{"compound": "the reaction BN* → B* + N* on Ru(10-15)", "method": "harmonic transition-state theory on r²SCAN+rVV10//rev-vdW-DF2", "remark": "the same calculation in rev-vdW-DF2 missed its lab check on barriers", "log10(k_1/s⁻¹), forward step, T = 200 °C": -3.3, "log10(k_1/s⁻¹), forward step, T = 300 °C": -0.4, "log10(k_1/s⁻¹), forward step, T = 400 °C": 1.5, "log10(k_rev/s⁻¹) at 300 °C, per site at unit coverages": -0.3}
{"compound": "dissociation of adsorbed HCO into adsorbed CO and H on Mo(321)", "method": "harmonic transition-state theory on RPBE//rev-vdW-DF2", "log10(k_1/s⁻¹), forward step, T = 200 °C": 8.1, "log10(k_1/s⁻¹), forward step, T = 300 °C": 9.1, "log10(k_1/s⁻¹), forward step, T = 400 °C": 9.8, "log10(k_rev/s⁻¹) at 300 °C, per site at unit coverages": 3.6}
{"compound": "formation of cyclo[CCCH₂CHCCCH₂CH]* and H* from cyclo[CCCH₂CHCCHCH₂CH]* on the Ir(111) facet", "method": "harmonic transition-state theory on r²SCAN+rVV10//rev-vdW-DF2", "remark": "the same calculation in rev-vdW-DF2 missed its lab check on barriers", "log10(k_1/s⁻¹), forward step, T = 200 °C": 8.6, "log10(k_1/s⁻¹), forward step, T = 300 °C": 9.4, "log10(k_1/s⁻¹), forward step, T = 400 °C": 10.0, "log10(k_rev/s⁻¹) at 300 °C, per site at unit coverages": 6.3}
{"compound": "dissociation of adsorbed CCHCCHCHCHCO into adsorbed CCHCHCHCCHC and O on Rh(111)", "method": "harmonic transition-state theory on r²SCAN+rVV10//rev-vdW-DF2", "remark": "the same calculation in rev-vdW-DF2 missed its lab check on barriers; the slab's lower magnetic state isn't used", "log10(k_1/s⁻¹), forward step, T = 200 °C": -4.2, "log10(k_1/s⁻¹), forward step, T = 300 °C": -1.2, "log10(k_1/s⁻¹), forward step, T = 400 °C": 1.0, "log10(k_rev/s⁻¹) at 300 °C, per site at unit coverages": -2.9}